According to HSE06, InGaSSe in P3m1 has a theoretical bandgap energy of 1.59 eV. According to PBE+D3(BJ), ordered AlTe₀.₂₅Se₀.₃₇₅S₀.₃₇₅ in P3m1, No. 156 has an enthalpy of formation of -0.61 eV/atom.